{"compound": "cubic K₃SbSe₃", "space_group": "#198", "method": "r2SCAN+rVV10 shifted to the HSE06 gap", "refractive index in the long-wavelength limit": 2.15, "high-frequency relative permittivity": 4.64, "refractive index at 589 nm": 2.32, "Abbe coefficient": 8.1, "direct absorption onset at α = 1 μm⁻¹ [eV]": 3.15, "computed energy difference ΔE (absorption onset minus band gap) [eV]": 0.05}
{"compound": "tetragonal SrSe₂", "space_group": "#140", "method": "r2SCAN+rVV10 shifted to the HSE06 gap", "refractive index in the long-wavelength limit": 2.47, "high-frequency relative permittivity": 6.12, "refractive index at 589 nm": 2.68, "long-wavelength birefringence": 0.431, "double refraction for 589 nm light": 0.566, "direct absorption onset at α = 1 μm⁻¹ [eV]": 2.54}
{"compound": "monoclinic Cs₄AgIBr₂", "space_group": "#10", "method": "r2SCAN+rVV10 shifted to the HSE06 gap", "refractive index in the long-wavelength limit": 1.82, "high-frequency relative permittivity": 3.30, "refractive index at 589 nm": 1.98, "long-wavelength birefringence": 0.018, "double refraction for 589 nm light": 0.087, "direct absorption onset at α = 1 μm⁻¹ [eV]": 2.66}
{"compound": "orthorhombic BaMgSn", "space_group": "#62", "method": "r2SCAN shifted to the HSE06 gap + spin-orbit coupling", "refractive index in the long-wavelength limit": 5.16, "high-frequency relative permittivity": 26.6, "refractive index at 589 nm": 4.01, "long-wavelength birefringence": 1.217, "double refraction for 589 nm light": 0.596, "direct absorption onset at α = 1 μm⁻¹ [eV]": 0.23}
{"compound": "PmSmHo2N4", "space_group": "P2/m", "method": "r2SCAN shifted to the HSE06 gap", "refractive index in the long-wavelength limit": 3.34, "high-frequency relative permittivity": 11.1, "refractive index at 589 nm": 2.81, "long-wavelength birefringence": 0.033, "double refraction for 589 nm light": 0.019, "direct absorption onset at α = 1 μm⁻¹ [eV]": 0.94}
{"compound": "monoclinic MnGa₂I₆Cl₂", "space_group": "#12", "method": "r2SCAN+U+rVV10 shifted to the HSE06 gap", "refractive index in the long-wavelength limit": 2.03, "high-frequency relative permittivity": 4.14, "refractive index at 589 nm": 2.12, "long-wavelength birefringence": 0.136, "double refraction for 589 nm light": 0.160, "Abbe coefficient": 16}
{"compound": "monoclinic LiAlAs₂O₇", "space_group": "#5", "method": "r2SCAN shifted to the HSE06 gap", "refractive index in the long-wavelength limit": 1.73, "high-frequency relative permittivity": 3.01, "refractive index at 589 nm": 1.75, "long-wavelength birefringence": 0.041, "double refraction for 589 nm light": 0.042, "Abbe coefficient": 58}
{"compound": "KNaS2O7", "space_group": "P-1", "method": "r2SCAN shifted to the HSE06 gap", "refractive index in the long-wavelength limit": 1.55, "high-frequency relative permittivity": 2.39, "refractive index at 589 nm": 1.56, "long-wavelength birefringence": 0.006, "double refraction for 589 nm light": 0.006, "Abbe coefficient": 81}
{"compound": "monoclinic FrRbSnO₃", "space_group": "#15", "method": "r2SCAN shifted to the HSE06 gap", "refractive index in the long-wavelength limit": 1.79, "high-frequency relative permittivity": 3.22, "refractive index at 589 nm": 1.83, "long-wavelength birefringence": 0.053, "double refraction for 589 nm light": 0.060, "Abbe coefficient": 30}
{"compound": "monoclinic Bi₄MgS₇", "space_group": "#8", "method": "r2SCAN+rVV10 shifted to the HSE06 gap", "refractive index in the long-wavelength limit": 3.28, "high-frequency relative permittivity": 10.7, "refractive index at 589 nm": 4.00, "long-wavelength birefringence": 0.337, "double refraction for 589 nm light": 0.760, "direct absorption onset at α = 1 μm⁻¹ [eV]": 1.86}
{"compound": "triclinic Ba₂Cu₂NiF₁₂", "space_group": "#2", "method": "r2SCAN+U shifted to the HSE06 gap", "refractive index in the long-wavelength limit": 1.90, "high-frequency relative permittivity": 3.59, "refractive index at 589 nm": 1.41, "long-wavelength birefringence": 0.284, "double refraction for 589 nm light": 0.778, "direct absorption onset at α = 1 μm⁻¹ [eV]": 1.54}
{"compound": "monoclinic SrPbHgO₂Cl₂", "space_group": "#8", "method": "r2SCAN shifted to the HSE06 gap", "refractive index in the long-wavelength limit": 2.01, "high-frequency relative permittivity": 4.02, "refractive index at 589 nm": 2.06, "long-wavelength birefringence": 0.059, "double refraction for 589 nm light": 0.064, "Abbe coefficient": 24}
{"compound": "orthorhombic ZnSO₄", "space_group": "#63", "method": "r2SCAN shifted to the HSE06 gap", "refractive index in the long-wavelength limit": 1.69, "high-frequency relative permittivity": 2.85, "refractive index at 589 nm": 1.70, "long-wavelength birefringence": 0.019, "double refraction for 589 nm light": 0.018, "Abbe coefficient": 76, "observed": "ZnSO4 (zincosite): refractive index 1.669 (at 589 nm, single value)"}
{"compound": "monoclinic Na₂Co(NO₃)₄", "space_group": "#14", "method": "r2SCAN+U shifted to the HSE06 gap", "refractive index in the long-wavelength limit": 1.61, "high-frequency relative permittivity": 2.58, "refractive index at 589 nm": 1.63, "long-wavelength birefringence": 0.025, "double refraction for 589 nm light": 0.026, "Abbe coefficient": 34}
{"compound": "trigonal MnNpI₆", "space_group": "#162", "method": "r2SCAN+U+rVV10 shifted to the HSE06 gap", "refractive index in the long-wavelength limit": 2.19, "high-frequency relative permittivity": 4.79, "refractive index at 589 nm": 2.52, "long-wavelength birefringence": 0.089, "double refraction for 589 nm light": 0.136, "direct absorption onset at α = 1 μm⁻¹ [eV]": 2.09}
{"compound": "NdMnO3", "space_group": "Pnma", "method": "r2SCAN+U shifted to the HSE06 gap", "refractive index in the long-wavelength limit": 2.31, "high-frequency relative permittivity": 5.35, "refractive index at 589 nm": 2.52, "long-wavelength birefringence": 0.125, "double refraction for 589 nm light": 0.240, "direct absorption onset at α = 1 μm⁻¹ [eV]": 2.49}